* ilmenite-type TlSbO3, (0001) slab: r²SCAN+rVV10 surface formation energy 0.14 J m-2
* In4GeBi2Te [I-42m]: r²SCAN+rVV10 formation energy per atom -0.12 eV/atom
* Ti7Zn16PbO32 [C2/m], (110) slab: r2SCAN (remark: may be polar) surface formation energy 1.23 J m-2
* ReZr15O32 [P1]: r2SCAN (remark: the magnetic order is undecided) largest local moment 1.39 μB, magnetization 0.06 T, E(lowest non-FM order) − E(FM) 0.0 meV per magnetic atom
* Zn2Sr [Imma]: r2SCAN bulk modulus B 40 GPa
* Sc2Cu2Ba4O9 [Fmmm], (001) slab: r2SCAN electron work function 5.04 eV
* HgMg16Sr7P16 [Cm]: r²SCANh magnetic moment per atom 0.00 μB per atom
* Bi2O5S [P1]: r²SCAN+rVV10 bulk modulus B 56 GPa
* HgMg15B144N16 [R3m]: r2SCAN cell volume per atom 7.9 Å³ per atom
* ScLa3O [Pm-3m]: r²SCAN+rVV10 magnetic moment per atom 0.00 μB per atom
* orthorhombic VCaO3 [Pnma]: r²SCAN+U specific capacity Q at full Li insertion 184 mAh/g
* Al16As15PS48 [Cm]: optB86b-vdW formation energy per atom -0.63 eV/atom
* Sc2MgGe2 [P4/mbm]: r2SCAN shear elastic modulus 68 GPa, Young's modulus 161 GPa
* L10 NiFe [P4/mmm], (101) slab: r2SCAN (remark: on (101), next to Fe and Ni) energy barrier for N2 dissociation from the molecularly adsorbed state (r²SCAN) 1.89 eV, Ea(N2(g) dissociative adsorption, r2SCAN) 1.58 eV, N2 dissociated-state energy with the fragments next to each other (r2SCAN meta-GGA) 0.67 eV, r2SCAN saddle-point energy for N2 dissociation 1.576 eV
* Mg2TiSnS6O24 [R3]: DD-r²SCANH with spin-orbit coupling DD-r²SCANH direct–fundamental gap difference Eg,dir − Eg 0.06 eV
* A15 W3Si: r2SCAN cell volume per atom 14.8 Å³ per atom
* In2O5P [P-1]: HSE06 calculated energy band gap 3.44 eV
* Sc4O4Te3 [Amm2]: r²SCAN+rVV10 volumetric mass density 5.41 g/cm3, decomposition energy ΔEd (compound minus competing phases) 186 meV atom⁻¹, cohesive energy 5.86 eV/atom, Fermi-level density of states 0.08 per eV per atom
* chalcopyrite CdGeAs2: r²SCAN+rVV10 shear elastic modulus 31 GPa, Young's modulus 80 GPa [measured: shear modulus = 28 GPa, Young's modulus = 76 GPa]
* schafarzikite-type NiSb2O4: HSE06 magnetic moment per atom 0.00 μB per atom
* Nb2CaO4 [Pbcm], (010) slab: HSE06, as a correction to r²SCAN+rVV10 ionisation energy calculated with HSE06 1.97 eV, EA (HSE06) -0.14 eV
* Sc2AuGe [P21/m]: r2SCAN calculated energy band gap 0.00 eV
* Nb8Ti16LiGe16 [P4/m], spin polarization neglected: r2SCAN volumetric mass density 6.75 g/cm3, cohesive energy 5.25 eV/atom, Fermi-level density of states 0.464 per eV per atom
* InAsSe3 [Cmc2_1], F_i: the study of a defect (r²SCAN+rVV10, against HSE06's band edges) mid-gap defect formation energy in the most favourable chemical-potential limit 1.57 eV, interstitial formation energy at mid-gap (elemental reference) -1.64 eV